DFT results

NiCu₄S₅ (I4̄) by MACE-MPA-0 (machine-learned potential) -> formation energy -0.2 eV per atom
ordered Mg₀.₂Hg₀.₈S₀.₂Se₀.₈ (R3m) by PET-OMat-S (machine-learned potential) -> lowest optical phonon at the zone centre (negative if imaginary) 17.90 cm⁻¹
LiYTi2O6 (R3), +1% uniaxial strain along [11-20] by DFT-HSE06 (remark: doubtful) -> electron effective mass 1.77 electron masses
Hf₂SnS₅Se (P3m1), ε_biax = +1.5% in the (0001) plane by HSE06+D3 -> electron effective mass 0.53 electron masses
Heusler Co₂FeSi, +1.5% uniaxial deformation along [111] by DFT-PBEsol -> volume 11 Å³ per atom
Sc2In3YN6 (P3m1) by DFT-r2SCAN -> volume 13 Å³ per atom
TiZnIn (P63/mmc) by DFT-r2SCAN -> density of states within about 0.2 eV of the Fermi level 0.496 states/eV per atom, shear modulus (Hill average) 61.87 GPa, Young's modulus (Hill average) 155.2 GPa, elastic constant C11 188.7 GPa, elastic constant C12 89.47 GPa, elastic constant C13 52.20 GPa
Nb4Mn4Ni4GaSi3 (P-43m) by DFT-PBEsol -> lowest optical phonon at the zone centre (negative if imaginary) 70.30 cm⁻¹
PbCuSeF (P4/nmm) by WC -> hole mass (harmonic mean over directions) 0.979 m_e
BaCaSnAs₂ (Cmc2₁) by DFT-r2SCAN -> formation energy -1.0 eV per atom
CrSn₂ (P6₂22), ε_biax = +0.75% in the (0001) plane by optB88-vdW -> magnetic moment 0.8 μB per atom
Hf4ZrCo5 (P4/mmm) by PET-OMat-S (machine-learned potential) -> lowest optical phonon at the zone centre (negative if imaginary) 40.10 cm⁻¹
CaBeSe2 (I-42d) by DFT-PBEsol -> volume 21 Å³ per atom
pyrite-type lead dioxide, ε_biax = +0.5% in the (001) plane by DFT-PBEsol -> calculated band gap 0.0 eV; vs experiment: unstrained PbO2 (β, P42/mnm): optical gap = 1.7 eV
cristobalite-like germanium diselenide (I4̄2d) by DFT-PBEsol -> volume 27 Å³ per atom
orthorhombic CaVO3 (Pnma) by DFT-PBEsol -> volume 10 Å³ per atom
Mn₂IrNi₃Ga₂ (P4̄m2) by DFT-HSE06 -> calculated band gap 0.0 eV
K2TaBr6 (Fm-3m), +1.2% uniaxial strain along [110] by DFT-HSE06 (remark: doubtful: the cell isn't fully relaxed) -> calculated band gap 0.0 eV
Pb₂Cd₂HgSe₅ (Cm) by DFT-PBEsol -> electron effective mass 0.27 electron masses
GaAl3P2As2 (Amm2), -0.8% biaxial strain in the (010) plane by PET-OMat-S (machine-learned potential) -> volume 22 Å³ per atom
Ta₈Ge (I4/mmm) by PET-OMat-S (machine-learned potential) (remark: doubtful: the cell is unstable against strain in DFT) -> shear modulus (Hill average) 48.04 GPa, Young's modulus (Hill average) 132.3 GPa, elastic constant C11 220.7 GPa, elastic constant C12 181.0 GPa, elastic constant C13 143.9 GPa, elastic constant C33 239.6 GPa
bromellite (beryllium oxide) by GW (G₀W₀@PBE) -> calculated smallest direct gap 10.38 eV; vs experiment: band gap = 10.6 eV
YScNb₃C₄ (Cm) by DFT-r2SCAN -> lattice constant a 10.66 Å, lattice constant b 3.208 Å, lattice constant c 8.092 Å, density 6.258 g/cm³, mean distance to the nearest neighbour 2.192 Å, β of the conventional cell 118.0 °
C₁₄H₄F₆N₄ (P1̄) by r²SCAN+D3(BJ) -> calculated band gap 2.3 eV
SrAg₃Al₂ (P6/mmm) by r²SCAN+rVV10 -> formation energy -0.2 eV per atom
TiNi₅Cu₂ (I4/mmm), ε_biax = +1.6% in the (001) plane by DFT-r2SCAN (remark: doubtful: the average over energy may be far from the value at the Fermi level itself, and can even change the other way) -> density of states within about 0.2 eV of the Fermi level 0.669 states/eV per atom
NbMoCu₂Al₄ (C222) by r²SCAN+SOC -> density of states within about 0.4 eV of the Fermi level 0.573 states/eV per atom, energy relative to the P-4m2 order -3.295 meV/atom
Bi₂Te₃O₁₀ (C2/c), ε_biax = -2.25% in the (001) plane by DFT-r2SCAN -> electron effective mass 2.13 electron masses
ordered Mg₀.₂₅Cd₀.₇₅Se (P4̄m2) by revTPSS -> calculated band gap 1.2 eV
Pd₁₀Au₂In₃Bi (Pmmm) by DFT-HSE06 (remark: doubtful: it includes the strain energy of another functional's geometry) -> formation energy -0.6 eV per atom
zinc thiogallate (ZnGa₂S₄) (P3̄m1) by SevenNet-0+D3(BJ) (machine-learned potential) -> volume 20 Å³ per atom
ScZrP₂ (R3̄m) by DFT-HSE06 (remark: doubtful: it includes the strain energy of another functional's geometry) -> formation energy -1.6 eV per atom